## NaAgCu2Cl4 [I-42m]
r2SCAN results
sodium electric field gradient (V_zz): -0.60 ×10²¹ V/m²
Na quadrupolar asymmetry parameter η_Q: 0.00
Na quadrupolar coupling constant C_Q (absolute value): 1.51 MHz
maximum sodium nuclear quadrupole resonance (NQR) frequency: 0.756 MHz
silver electric field gradient (V_zz): -4.33 ×10²¹ V/m²
Ag quadrupolar asymmetry parameter η_Q: 0.00

## H₆Na₂O₆Sn [R3̄]
r²SCAN+rVV10 results
VB1–VB2 splitting: 0.16 eV

## Au₂SiSr [Cmcm]
r2SCAN results
second-order elastic constant C11: 109 GPa
second-order elastic constant C12: 64.2 GPa
second-order elastic constant C13: 56.6 GPa
second-order elastic constant C22: 81.9 GPa
second-order elastic constant C23: 25.6 GPa
second-order elastic constant C33: 177 GPa

## Ga₄La₅ [C2/m]
r2SCAN results
electronic density of states at the Fermi level N(E_F): 0.75 per eV per atom

## AsCs₄H [C2/c]
r²SCAN+rVV10 results
shortest Cs–H bond length: 3.12 Å
shortest Cs–As bond length: 3.61 Å

## Cu₈InY₃ [R3m]
r2SCAN results
electronic density of states at the Fermi level N(E_F): 0.48 per eV per atom

## InYb₂ [Pnma]
r2SCAN results
free-carrier plasma frequency: 1.68 eV
√⟨v_F²⟩: 1.49 ×10⁵ m/s
resistivity–mean free path product (ρλ): 28.6 ×10⁻¹⁶ Ω m²
lowest free-carrier plasma energy: 1.44 eV
largest intraband plasma frequency: 1.85 eV
ρ × λ (best axis): 24.1 ×10⁻¹⁶ Ω m²

## C₁₃H₂₁NO₂ [P1̄]
r²SCAN+rVV10 shifted to the HSE06 gap results
refractive index at 589 nm in a direction 18° from the b axis: 1.56
refractive index (589 nm, 36° from c): 1.72
RI at 589 nm (vibration direction 48° from a): 1.74

## Ba₂CmO₄ [Pbam]
r2SCAN results
total magnetic moment: 0.00 μB per formula unit

## C₅H₅AgClN₃O₃ [P2₁2₁2]
r²SCAN+rVV10 results
silver electric field gradient (V_zz): -12.0 ×10²¹ V/m²
Ag quadrupolar asymmetry parameter η_Q: 0.58
chlorine electric field gradient (V_zz): 33.6 ×10²¹ V/m²
Cl quadrupolar asymmetry parameter η_Q: 0.16
Cl quadrupolar coupling constant C_Q (absolute value): 66.4 MHz
maximum chlorine nuclear quadrupole resonance (NQR) frequency: 33.4 MHz

## NiO₃Rb₃ [C2/m]
HSE06 results
largest magnitude of the magnetisation integrated over one Ni-centred atomic sphere: 1.91 μB
largest magnitude of the magnetisation integrated over one O-centred atomic sphere: 0.33 μB

## NH4CdBr3 [Pnma]
HSE06 results
calculated smallest valence-to-conduction band separation at the same k-point: 4.19 eV
calculated fundamental gap including spin–orbit effects: 4.00 eV